Computed values

DFT-LDA predicts that Al<sub>Ge</sub> (site 1 of 2) in ZrTiGe<sub>2</sub>O<sub>8</sub> in P2, No. 3 (1 out of 4) (remark: doubtful: it includes the strain energy of another functional's geometry) has a substitutional energy of -1.54 eV.
OFR2 predicts that YBi<sub>2</sub>ScO<sub>6</sub> in P1, No. 1 (remark: doubtful: it includes the strain energy of another functional's geometry) has a formation energy of -2.43 eV per atom.
r²SCAN+SOC predicts that a (001) slab of ZrPdIn<sub>2</sub> in Cmcm, No. 63 (d<sub>slab</sub> = 3.5 Å) has an electronic density of states near the Fermi level (within about 0.2 eV) of 1.487 states/eV per atom.
HSE predicts that Ba2UMnS6 in Fm-3m has a calculated bandgap energy of 1.32 eV.
r²SCAN+SOC predicts that a (11-20) slab of Ti<sub>2</sub>InN in R-3m, No. 166 (d<sub>slab</sub> = 4.6 Å) has an electronic density of states near the Fermi level (within about 0.2 eV) of 0.508 states/eV per atom.
r²SCAN predicts that Pb substituting for Fe (6-fold site) in Fe3O4 in I41/amd (1 in 12) has a unit-cell edge length a of 6.060 Å, a c-axis length of 8.548 Å, an average distance from the dopant site to its 6 nearest neighbors of 2.243 Å and a ΔV/V (per-atom volumes) of 4.027 %.
GGA-PBEsol predicts that Ga<sub>Sn</sub> in MnPd<sub>2</sub>Sn in Fm-3m, No. 225 (1 out of 8) has an electronic density of states near the Fermi level (within about 0.4 eV) of 0.479 states/eV per atom, a spin polarisation in the vicinity of the Fermi level of -21.24 %, a total magnetic moment per cell of 32.73 Bohr magnetons and a largest on-site spin moment of 3.979 Bohr magnetons.
HSE predicts that ordered Sr<sub>0.5</sub>Ca<sub>0.5</sub>Ga in Amm2, No. 38 (remark: doubtful: it includes the strain energy of another functional's geometry) has a formation energy of -0.42 eV per atom.
vdW-DF3-opt1 gives a (11-20) slab of ZnHfN<sub>2</sub> in R-3m, No. 166 (d<sub>slab</sub> = 6.6 Å) a calculated E<sub>g</sub> (direct) of 1.757 eV.
GGA-PBEsol predicts that La<sub>Ba</sub> (14-fold site) in Ba<sub>5</sub>Ag<sub>3</sub> in P6<sub>3</sub>/mcm, No. 193 (1 out of 20) has an electronic density of states near the Fermi level (within about 0.4 eV) of 1.009 states/eV per atom.
GGA-PBEsol predicts that Sb<sub>As</sub> in ordered InP<sub>0.5</sub>As<sub>0.5</sub> in P4/mmm, No. 123 (1 out of 8) has a substitutional energy of 0.44 eV.
r²SCAN+D3(BJ) predicts that Ce<sub>Hf</sub> in HfSe<sub>3</sub> in P2<sub>1</sub>/m, No. 11 (1 out of 8) has a unit-cell edge length a of 5.435 Å, a lattice parameter b of 3.776 Å, a c-axis length of 9.480 Å, an average distance from the dopant site to its 8 nearest neighbors of 2.911 Å and a ΔV/V (per-atom volumes) of 2.324 %.
HSE predicts that neutral Al<sub>P</sub> (site 2 of 2) in GaAl<sub>5</sub>N<sub>4</sub>P<sub>2</sub> in Cm, No. 8 (24-atom cell, μ<sub>i</sub> = μ<sub>i</sub>(pure element)) (remark: doubtful: it includes the strain energy of another functional's geometry) has a formation energy of 4.37 eV.
r²SCAN predicts that Lu<sub>Nb</sub> in WC-type NbN (1 out of 18) has an electronic density of states near the Fermi level (within about 0.4 eV) of 0.264 states/eV per atom.
HSE gives Se<sub>Cu</sub> (site 2 of 2) in BaCu<sub>3</sub>O<sub>4</sub> in Cmmm, No. 65 (1 out of 12) (remark: doubtful: it includes the strain energy of another functional's geometry) a substitutional energy of 1.59 eV.
optPBE-vdW predicts that a neutral Ni vacancy in SrVNiAs2 in I-4m2 (25-atom cell, from the pure elements) (remark: doubtful: it includes the strain energy of another functional's geometry) has a formation energy of 1.02 eV.